DFT results

According to GGA-PBEsol, the band of the rock of CH2 bonded to C and N (mixed with the rock of CH3 bonded to C; 3 modes per cell) at the reacting site after the step Si-H* + Hf(NEtMe)4 → Si-Hf(NEtMe)3* + HNEtMe on H–Si(111) (one Si–H bond per surface Si) (1.2 nm² supercell) (remark: not checked against measurements; the product may have lower forms; rough, from few k-points) has an in-plane IR intensity per cell (x + y) of 16 km/mol.